Simulation summary

Task: estimate the r²SCAN result for orthorhombic GaSi4As (space group Imm2, #44).
Answer: net moment 0.00 μB per atom

Task: estimate the r²SCAN+rVV10 result for orthorhombic Bi2S5 (space group Ama2, #40).
Answer: net moment 0.00 μB per atom

Task: estimate the MPB, on r²SCAN with the gap of HSE06 result for orthorhombic GaAl2BO6 (space group Pnma, #62).
Answer: shortest wavelength at which a waveguide's dispersion is anomalous 503 nm

Q: What does r²SCAN+rVV10 give for orthorhombic GeIrSe (space group Pbca, #61)?
A: The shear modulus is 94 GPa and the Young's modulus is 235 GPa.

Task: estimate the r²SCAN result for orthorhombic Ba2Ti2GeO8 (space group Cmm2, #35).
Answer: volume 16.2 Å³ per atom

Task: estimate the r²SCAN+D4 result for the (20-1) surface of Li2Ag4Te3 (space group P21/c) (remark: perhaps lowered by a distortion).
Answer: surface energy 0.36 J/m²

Q: What does a learned potential, quasi-harmonic to first order, on a structure that the potential relaxed and DFT didn't give for cubic Cs2HgPdF6 (space group Fm-3m, #225)?
A: The mean linear thermal expansion at 300 K by a learned potential is 12.1 10⁻⁶/K, the mean linear thermal expansion from 300 to 1000 K by a learned potential is 13.2 10⁻⁶/K, the mean Grüneisen parameter at 300 K by a learned potential is 1.19, the thermal pressure coefficient at 300 K by a learned potential is 2.59 MPa/K, the thermal expansion along a at 300 K by a learned potential is 12.1 10⁻⁶/K and the thermal expansion along b at 300 K by a learned potential is 12.1 10⁻⁶/K.

Task: estimate the r²SCAN+rVV10 result for monoclinic K2Cu3Se3 (space group C2/m, #12).
Answer: net moment 0.00 μB per atom

Q: What does r²SCAN give for hexagonal LiTaW2ON4 (space group P-6c2, #188)?
A: The net moment is 0.00 μB per atom.

Task: estimate the r²SCAN+rVV10 result for ZrTeSe2 (space group Pm).
Answer: shear modulus 15 GPa and Young's modulus 39 GPa

Q: What does HSE06, on the structure from r²SCAN+U give for rhombohedral CaCoTi2O6 (space group R3, #146)?
A: The electronic permittivity is 4.96.

Task: estimate the r²SCAN with spin-orbit coupling result for cubic Tl3TaO4 (space group I-43m, #217).
Answer: valley splitting of the valence edge in r2SCAN 4 meV